- hcp Al [P63/mmc], (10-10) surface, 7.4 Å thick film: revPBE calculated band gap Eg 0.0 eV; vs lab value: bulk Al (phase not stated): band gap = 0 eV (a metal, no gap)
- GaAuTe2 [P3m1]: PET-OMat-S (machine-learned potential) elastic constant C44 9.35 GPa
- In3Al6CN8 [P1], far pair: PBE+D3(BJ) total magnetic moment per cell 2 Bohr magnetons, maximum site-projected spin moment 0.439 Bohr magnetons
- Cd2Zn3S3Te2 [R3m], (11-20) surface, 6.1 Å film: SevenNet-l3i5 (machine-learned potential) surface energy per unit area 0.2 J/m^2